First-principles data

| formula | case | theory | remark | stable charge with the Fermi level at the VBM of amorphous InGaZn4O7 [e] | stable charge with the Fermi level at the CBM of amorphous InGaZn4O7 [e] |
|---|---|---|---|---|---|
| O vacancy with added H near the amorphous Al2O3/amorphous InGaZn4O7 interface | 1.0 angstroms inside the InGaZn4O7 (amorphous) from interface 1 | HISS | one site in one model; shallow levels aren't counted; the passivant doesn't stay bonded at the defect; includes a wider rearrangement of the stack; its depth differs with its charge | 3 | 1 |
| O vacancy near the amorphous HfO2/amorphous InGaZn4O7 interface | 2.7 angstroms inside the InGaZn4O7 (amorphous) from interface 1 | TASK | one site in one model; shallow levels aren't counted; includes a wider rearrangement of the stack; a lower structure may be missing | 2 | 0.00 |